Calculated properties

(Mg, Mo) co-doped layered hexagonal GaN with 12.5% Mg and 4.17% Mo on the cation sites, layers held flat, zero external stress, random alloy modelled by one Ga40Mg6Mo2N48 SQS / LDA (remark: not checked against measurements) / lattice constant a: 3.318 Å / lattice constant c: 4.610 Å
wurtzite GaN alloyed with Li and Ta at 16.7% and 16.7% of the cation sites, respectively, zero external stress, random alloy modelled by one Ga32Li8Ta8N48 SQS / LDA (remark: not checked against measurements) / lattice constant a: 3.231 Å / lattice constant c: 5.068 Å
cubic rocksalt (B1) GaN with beryllium and titanium substituting 12.5% and 12.5% of the cations, respectively, zero external stress, random alloy modelled by one Ga36Be6Ti6N48 SQS / LDA (remark: not checked against measurements) / lattice constant a: 4.177 Å
(Zn, Zr) co-doped layered hexagonal AlN with 16.7% Zn and 16.7% Zr on the cation sites, layers held flat, -2% biaxial strain relative to the wurtzite phase's (0001) plane, one Al32Zn8Zr8N48 SQS cell / LDA (remark: not checked against measurements) / lattice constant a: 3.136 Å / lattice constant c: 4.723 Å